PET-MAD-S 1.6+D3(BJ) (machine-learned potential) run on hexagonal ordered InSe0.5S0.5 (P-6m2), +1% (0001) biaxial strain finished: energy relative to the unstrained cell = 1.543 meV/atom, mean in-plane stress, positive in tension = 0.863 GPa
LDA run on CeRu4P12 (Im-3), at 2 GPa (remark: doubtful: the gap is so narrow that the bands may be crossed or inverted) finished: calculated smallest direct gap = 0.166 eV [expt.: CeRu4P12 (filled skutterudite, Im-3) at ambient pressure: band gap 0.09 eV (resistivity)]
PBE run on pyrite-type CdSe2 (Pa-3), -1% (001) biaxial strain finished: mean electron effective mass = 0.42 electron masses
CHGNet 0.3.0 (machine-learned potential) run on trigonal MgCdZn2O4 (P3m1), under uniaxial strain of -1% in the [1-100] direction finished: energy relative to the unstrained cell = 0.341 meV/atom, uniaxial stress, positive in tension = -0.794 GPa
PET-MAD-S 1.6 (machine-learned potential) run on orthorhombic NbTiSiGe (Pmmm) finished: volume = 15.8 Å³ per atom
PBE+D3(BJ) run on NbO2 (R3m), at 8 GPa finished: lattice constant a = 2.937 Å, lattice constant c = 13.43 Å, density = 6.202 g/cm³, mean distance to the nearest neighbour = 2.059 Å, mean distance from the O site to its 3 nearest neighbours = 2.060 Å [expt.: NbO2 (tetragonal, I41/a) at ambient pressure: density 5.9 g/cm³ (theoretical density)]
PBEsol run on fluorite-type AuGa2 finished: bulk modulus = 87 GPa
MACE-MPA-0 (machine-learned potential) run on tetragonal HfZr2TiO8 (I-4), under uniaxial strain of +1% in the [110] direction finished: volume = 11.4 Å³ per atom